Simulation summary

Q: What does r²SCAN give for Au-197 Moessbauer spectrometry of Al4AuCoNi2 (R-3m)?
A: The quadrupole splitting (Au) is 0.36 mm/s, the field gradient Vzz (Au) is 3.42 ×10²¹ V/m² and the field gradient's asymmetry (Au) is 0.00.

Task: estimate the r2SCAN+rVV10 shifted to the HSE06 gap result for CeCl8CuNa2 (P-1).
Answer: onset of direct absorption at 10 per μm 3.32 eV

Q: What does r²SCAN give for Ge4IrNi3Sr2 (P-4m2)?
A: The elastic constant (C12) is 34.7 GPa and the elastic constant (C66) is 33.1 GPa.

Q: What does r2SCAN with HSE06 band edges give for N incorporated on the O sublattice (N_O) in O3SrZr (Pnma) (site 8d at 0.21 0.54 0.71, in the growth that favours it most) (remark: further charges may be stable)?
A: The formation energy with Fermi level at valence band top (charge +1) is 0.38 eV.

Task: estimate the r²SCAN result for AuGeP3Si (Cm).
Answer: rms displacement along one axis at 0 K (Au) 0.039 Å, rms displacement along one axis at 0 K (Ge) 0.041 Å, rms displacement along one axis at 0 K (Si) 0.049 Å and rms displacement along one axis at 0 K (P) 0.048 Å

Task: estimate the r2SCAN+rVV10 result for GeLa4P2 (Cmcm).
Answer: plasma frequency 1.94 eV, rms Fermi velocity 2.87 ×10⁵ m/s, resistivity times mean free path 40.0 ×10⁻¹⁶ Ω m², lowest plasma frequency 0.45 eV, highest plasma frequency 2.50 eV and resistivity times mean free path along best axis 23.4 ×10⁻¹⁶ Ω m²

Task: estimate the r²SCAN result for CrFeIr2 (P4/mmm).
Answer: field gradient Vzz (Ir) 9.98 ×10²¹ V/m², field gradient's asymmetry (Ir) 0.00, quadrupole coupling size (Ir) 197 MHz and highest NQR line (Ir) 98.4 MHz

Task: estimate the r²SCAN result for the N-Mg pair (N_O–Mg_Al) in rhombohedral perovskite AlLaO3 (remark: Mg_Al–N_O(+1) is lower with its parts further apart; the host may rearrange around N_O(+2)).
Answer: binding energy (positive if they attract) (Mg_Al(-1) + N_O(+2) → Mg_Al–N_O(+1)) 0.41 eV

Q: What does r2SCAN + spin-orbit coupling give for GeMnNi (P4/nmm)?
A: The orbital moments (spins along c, Mn) is 0.019 μB, the orbital moments (spins along c, Ni) is 0.014 μB, the orbital moments (spins along c, Ge) is 0.002 μB, the orbital moments (spins along a, Mn) is 0.013 μB, the orbital moments (spins along a, Ni) is 0.011 μB and the orbital moments (spins along a, Ge) is 0.002 μB.

Q: What does r²SCAN give for Zr on Ga's site next to a vacancy of O in β-Ga2O3 (C2/m) (remark: Zr_Ga–v_O(+3) is lower with its parts further apart)?
A: The transition level above valence band (+3/+1) is 1.55 eV.

Q: What does r2SCAN+rVV10 give for NpNBr (P4/nmm)?
A: The site moments (Np) is 2.70 μB and the site moments (N) is -0.21 μB.

Task: estimate the r2SCAN with HSE06 band edges result for Zr incorporated on the La sublattice (Zr_La) in CuLa3O2S3 (Pnma) (site 4c at 0.29 0.25 0.39, in the growth that favours it most) (remark: further charges may be stable).
Answer: formation energy with Fermi level at valence band top (charge +1) -0.06 eV

Q: What does r2SCAN+rVV10 give for NaSbSn3Te5 (R3m)?
A: The quadrupole coupling size (Sb) is 1.19 MHz and the highest NQR line (Sb) is 0.357 MHz.

Task: estimate the r2SCAN with HSE06 band edges result for the Ru interstitial (Ru_i) in polar orthorhombic HfO2 (Pca2_1) (in the growth that favours it most) (remark: further charges may be stable).
Answer: formation energy with Fermi level at valence band top (charge +2) -0.78 eV

Q: What does r2SCAN+U shifted to the HSE06 gap give for O4TaTi (Cmm2)?
A: The direct absorption at 589 nm is 8.8 per μm.

Q: What does r2SCAN + spin-orbit coupling give for HfMnRu2 (P4/mmm)?
A: The orbital moments (spins along c, Hf) is -0.008 μB, the orbital moments (spins along c, Mn) is 0.026 μB, the orbital moments (spins along c, Ru) is 0.021 μB, the orbital moments (spins along a, Mn) is 0.029 μB and the orbital moments (spins along a, Ru) is 0.025 μB.

Task: estimate the r2SCAN+rVV10 with independent particles and G0W0's gap result for AgI (F-43m) (on the r2SCAN+rVV10 structure).
Answer: electronic permittivity 4.33
In the lab, AgI (F-43m) shows an electronic permittivity of 4.9 (zincblende).

Task: estimate the r²SCAN result for HgLaPd (P-62m).
Answer: field gradient Vzz (Hg) -2.98 ×10²¹ V/m² and field gradient's asymmetry (Hg) 0.95

Task: estimate the r²SCAN result for the interface between Sc3Ru and amorphous SiO2 (remark: a learned potential made the glass; the effective work function missed its lab check).
Answer: unrelaxed work of separation 3.282 J/m²

Task: estimate the r2SCAN + spin-orbit coupling result for electrons in the conduction band of AlO4P (P2_1).
Answer: Seebeck coefficient at 600 K (doping 1e+18 per cm³) -509 μV/K

Q: What does DD-RSH-CAM give for Nb incorporated on the Sn sublattice (Nb_Sn) in chalcopyrite-type Sb2SnZn?
A: The transition level above valence band (0/-1) is 0.19 eV and the transition level below conduction band (0/-1) is 0.46 eV.

Q: What does r2SCAN + spin-orbit coupling give for Mn3NbPd12 (P4/mmm)?
A: The magnetic anisotropy constant is 0.12 MJ/m³, the magnetic anisotropy energy is 0.062 meV per magnetic atom, the magnetic anisotropy field is 0.45 T, the magnetic hardness parameter is 0.57 and the bound on the energy product is 96 kJ/m³.

Task: estimate the r2SCAN + spin-orbit coupling result for B2NiTi2 (Cmmm).
Answer: magnetic anisotropy constant 0.015 MJ/m³ and magnetic anisotropy energy 0.0050 meV per magnetic atom

Q: What does r²SCAN give for Rh5Ir4 (I4/mmm)?
A: The field gradient Vzz (Ir) is -0.73 ×10²¹ V/m², the field gradient's asymmetry (Ir) is 0.42, the quadrupole coupling size (Ir) is 14.5 MHz and the highest NQR line (Ir) is 7.45 MHz.